When a short-circuited metal-ferroelectric-metal capacitor of P4mm BaTiO₃(001) with RuO₂-terminated SrRuO₃(001) as the metal (17 cation planes thick, ending in BaO, cubic perovskite SrRuO3 strained to fit the film, abrupt single-domain model, with Pb in place of all the outermost cations at its top interface, polarized toward the top interface, at the interface that the polarization points away from) is calculated with r2SCAN+rVV10 (remark: not checked against measurements), the number of contacts per unit area between film Ba and electrode Ru atoms is 25.4 per nm², the length of the shortest contact between barium in the film and ruthenium in the electrode is 3.45 Å, the avg. contact length, film Ba to electrode Ru is 3.45 Å, the number of contacts per unit area between film Ba and electrode Sr atoms is 6.4 per nm², the length of the shortest contact between barium in the film and strontium in the electrode is 3.97 Å and the avg. contact length, film Ba to electrode Sr is 3.97 Å.